LAK on r²SCAN geometries run on amorphous Ga-Zn oxide (Ga:Zn = 1:2), O vacancy holding one H (charge 0; as H on metal; the missing O was bonded to 1 Ga and 2 Zn; nearest metals Ga at 1.8 Å, Zn at 1.9 Å, Zn at 2.1 Å, Zn at 3.0 Å and Ga at 3.4 Å) (remark: not checked against measurements; a learned potential made the glass; this form is never the stable one in HSE06) finished: rms EPR linewidth ΔB_rms (whole pattern, In, Ga and H hyperfine structure) = 1.8 mT, RMS field spread σB of the whole In, Ga and H EPR hyperfine pattern about its center of gravity (largest single-nucleus contribution excluded) = 1.3 mT, normalized participation ratio of the spin density (~160-atom cell) = 0.043
ωB97X-D3(BJ) run on gaseous Te(SH)2⁺, doublet, cation of: bis(sulfanyl)tellurium finished: Hirshfeld charge on Te = 0.58 e, Hirshfeld charge per sulfanyl ligand = 0.21 e, Te Hirshfeld spin population = 0.64, Hirshfeld spin population on each sulfanyl ligand = 0.18